Zn<sub>3</sub>Ba<sub>3</sub>SbAs<sub>2</sub>H<sub>3</sub> (R3, #146)
functional: TM
remark: doubtful: the cell isn't fully relaxed
mean electron effective mass: 0.18 electron masses

RhNaRb<sub>2</sub>I<sub>2</sub>Br<sub>4</sub> (C2/m, #12)
functional: optB88-vdW
mean electron effective mass: 1.08 electron masses

YIn<sub>2</sub>Sc<sub>2</sub>N<sub>5</sub> (R3m, #160)
functional: HSE06
mean electron effective mass: 0.55 electron masses

IrPbKH<sub>6</sub> (P3m1, #156)
functional: PBEsol
mean electron effective mass: 0.69 electron masses

Ag<sub>2</sub>Ba<sub>2</sub>IBr<sub>5</sub> (Cm, #8)
functional: PBEsol
mean electron effective mass: 0.30 electron masses

GaKSiSeS<sub>3</sub> (P1, #1)
functional: r2SCAN
mean electron effective mass: 0.57 electron masses

Ga<sub>4</sub>Se<sub>3</sub>STe<sub>2</sub> (Cm, #8)
functional: r2SCAN
mean electron effective mass: 0.39 electron masses

Zn<sub>2</sub>BaO<sub>3</sub> (Immm, #71)
functional: PBEsol+D3
mean electron effective mass: 0.29 electron masses